* OH-terminated α-cristobalite SiO$_2$(101) bearing 4.9 single Si–OH groups per square nanometer, N atom (bonded to 2 C and Al; accepting an H bond from O; one of 2 alike) of intact adsorbed Al(NMe2)3, θ = 0.61 nm⁻²: r2SCAN ΔSCF on r2SCAN+rVV10 geometries (remark: its lab check passed, but had no case like this; at best metastable, as a reacted form is lower) nitrogen 1s ionisation energy referred to the adsorbate-free surface's vacuum level after calibration against a single measured line 403.56 eV
* β-Si3N4(0001) with 6.0 NH2 and 6.0 NH per nm², surface N atom (bonded to H and Si, and to Hf of the adsorbate; level with the adsorbate-free surface's top heavy atom) beside the adsorbed product of the step N-H* + N-HfCl3* → (N)2HfCl2* + HCl (earlier: HfCl4 binds at N-H and loses Cl as HCl), coverage 0.67 per nm²: r2SCAN ΔSCF on r2SCAN+rVV10 geometries (remark: its lab check passed, but had no case like this; the product may have lower forms) nitrogen 1s ionisation energy referred to the adsorbate-free surface's vacuum level after calibration against a single measured line 400.80 eV, N 1s chemical shift referenced to the substrate's own N 1s line 0.38 eV, N 1s initial-state shift vs. the substrate line 0.24 eV, final-state component of the N 1s CLS (referenced to the substrate line) 0.14 eV
* adsorbate-free Ru(0001), N atom (in NH; bonded to H, and to 3 Ru of the surface) of the adsorbed product of the step NH2* → NH* + H* (earlier: NH2 is adsorbed alone), θ = 0.99 nm⁻²: PBEsol ΔSCF on r2SCAN+rVV10 geometries (remark: the product may have lower forms) binding energy E$_b$ of the nitrogen 1s level with respect to the Fermi energy after calibration to one experimental line 397.86 eV